First-principles data

tetragonal ZrNi2Cu(100) surface (I4/mmm), 7.6-Å-thick slab | DFT (PBEsol) | density of states within about 0.2 eV of the Fermi energy: 0.860 states/eV per atom
rhombohedral ordered Sn0.25Ge0.75 (R-3) | MS-B86bl | density of states within about 0.2 eV of the Fermi energy: 0.218 states/eV per atom